HfPo2 (P63mc) by r²SCAN+D4 → density 9.66 g/cm³, energy above competing phases -130 meV/atom, states at Fermi level 0.29 per eV per atom
Ta3AuC2 (P63/mmc) by PBEsol → volume 13 Å³ per atom